1. Cr1 Mn4 Nb5 in P4/mmm, tetragonal: DFT-PBEsol magnetic moment 0.04 μB per atom
2. Fe2 Sn4 Zn1 in R-3m, rhombohedral: DFT (r2SCAN) (remark: not the ground state) magnetic moment 0.62 μB per atom